- LiBa2CuTe4 (P-4m2, no. 115): r²SCAN+rVV10 enthalpy of formation -1.24 eV per atom
- Cs2Ag2Cl (P4/mmm, no. 123): vdW-DF3-opt2 crystal density 5.29 g/cm3, energy relative to competing phases 83 meV atom⁻¹, D(E_F) 0.25 per eV per atom
- HfGe (Cmcm, no. 63): r2SCAN mean atomic volume 18.1 Å3/atom
- BaSiN2 (Cmce, no. 64): r²SCAN+rVV10, averaged at 300 K average hole effective mass 0.97 m_0
- LaTaO4 (Cmc21): r²SCAN+rVV10 enthalpy of formation -3.56 eV per atom
- Sr2OBr2 (Ibam, no. 72): r²SCAN+rVV10 electron DOS mass 0.37 m_0, effective electron mass m_n* in the direction of lowest mass 0.32 m_0, effective electron mass m_n* in the direction of largest mass 0.41 m_0, energy of the next band above the CBM at the same k-point, relative to the CBM 1.60 eV, hole density-of-states effective mass 6.78 m_0, minimum eigenvalue of the hole effective-mass tensor 1.64 m_0
- Th2Mo2C3 (C2/m): PBEsol, quasi-harmonic to first order direction-averaged linear CTE at 300 K from PBEsol 4.6 ppm/K, average α_L (PBEsol, 300–1000 K) 5.5 ppm/K, average Grüneisen parameter at 300 K (PBEsol) 1.08, α_V B_T (300 K, PBEsol) 2.34 MPa/K
- Cs2TeSeS (Cc, no. 9): GLLB-SC calculated difference between the direct and fundamental band gaps (GLLB-SC) 0.02 eV